Si<sub>2</sub>CGe (Pmc2<sub>1</sub>, orthorhombic) / PBEsol+SOC / density of states within about 0.2 eV of the Fermi energy 0.084 states/eV per atom
NiPt<sub>3</sub>Fe<sub>4</sub> (I4/mmm, tetragonal) / SevenNet-l3i5 (machine-learned potential) / elastic tensor component C<sub>44</sub> 34.92 GPa / Poisson's ratio ν<sub>H</sub> in the Hill approximation 0.403 / longitudinal wave velocity of the polycrystalline aggregate 4.189 km/s / transverse sound velocity v<sub>t</sub> of the polycrystalline aggregate 1.688 km/s / Θ<sub>D</sub> (elastic) 239.2 K
Mn<sub>2</sub>CrCl<sub>6</sub> (C2/m, monoclinic) / r2SCAN+rVV10 / formation energy -1.57 eV atom⁻¹
Ge2STe (R3m) / MACE-MPA-0 (machine-learned potential) (remark: without LO-TO splitting) / top zone-centre optical mode 208 1/cm
Pd<sub>2</sub>CaSrO<sub>6</sub> (Amm2, orthorhombic), ε_[010] = -1.6%, uniaxial / TASK / harmonic mean of the directional hole effective masses 2.129 m_0
Zn<sub>4</sub>ZrHf (Immm, orthorhombic) / r²SCAN / length of lattice vector a 4.272 Å / lattice constant b 6.352 Å / unit-cell edge length c 7.401 Å / theoretical density 8.785 g/cm^3 / average nearest-neighbour interatomic distance 2.614 Å
CuMg3O4 (R-3m), on the lattice of CdMg3O4 / MS-PBEl / density of states within about 0.2 eV of the Fermi energy 0.537 states/eV per atom / spin polarisation of the electronic states near the Fermi level -100 % / maximum local spin moment 0.647 μB
AgAu<sub>5</sub>Sb (P4/mmm, tetragonal) / rSCAN (remark: doubtful: it includes the strain energy of another functional's geometry) / formation energy 0.03 eV atom⁻¹
Sr2Zn4Ga3Sn (P-4m2), +2.4% biaxial strain in the (110) plane / optB86b-vdW / density of states within about 0.2 eV of the Fermi energy 0.358 states/eV per atom
SnHf<sub>2</sub>GeO<sub>8</sub> (I-4m2, tetragonal), shear strain of +2.25% between the [110] and [001] directions / B3PW91 / computed band gap 5.22 eV
Ti4CoGa3 (Pmm2) / BEEF-vdW / density of states within about 0.2 eV of the Fermi energy 0.822 states/eV per atom
InS (P6<sub>3</sub>/mmc, hexagonal) / rev-vdW-DF2 / harmonic mean of the directional hole effective masses 0.230 m_0